Calculations on a (110)-oriented surface of NiRu (#123) (film thickness 7.3 Å) with r2SCAN meta-GGA yield an average nearest-neighbor distance of 2.484 Å, a slab thickness d between the centres of the outermost atoms of 5.331 Å and a shortest nearest-neighbor distance of 2.466 Å.

Calculations on a neutral N monovacancy (VN) (site 2 of 6) in AlGa₅N₆ (#8) (periodic cell with 36 atoms) with r2SCAN meta-GGA (remark: doubtful: the moment doesn't fit the electron count, so bands are partly filled on this k-mesh) yield a calculated largest E_g near the Fermi energy of 2.351 eV and a calculated occupied-unoccupied gap of 0.000 eV.

Calculations on a (010)-oriented surface of AlGa₂N₃ (#44) (film thickness 9.5 Å) with HSE06@PBE yield a valence band maximum below the vacuum level of 6.75 eV.

Calculations on SnZn₂Mg₂Ge₃O₁₂ (#146) with DFT (PBEsol) (remark: doubtful: it includes the strain energy of another functional's geometry) yield a ΔH_mix relative to MgZnSn₂O₆ (R3) and MgZnGe₂O₆ (R3) of 15.05 meV/atom.

With WC, we obtain for a (111)-oriented surface of strontiofluorite (SrF₂) (film thickness 16.6 Å) an electron affinity χ of 1.19 eV.

As measured, bulk ZnGeN2 (orthorhombic, Pna21) has a band gap of 3.3 eV. With r²SCANh, we obtain for the (11-20) surface of ZnGeN2 (R3m) (9.7 Å film) a calculated energy gap of 1.08 eV.

Calculations on a (110)-oriented surface of Cr (#229) (film thickness 4.0 Å) with DFT (PBE) (remark: doubtful) yield a mean density of states in a window of roughly ±0.2 eV centred on E_F of 1.292 states/eV per atom.

Measurements on InSb (F-43m) find an electron affinity of 4.69 eV. Calculations on a (112̄0)-oriented surface of wurtzite InSb (#186) (film thickness 4.7 Å) with HSEsol yield an electron affinity χ of 3.51 eV.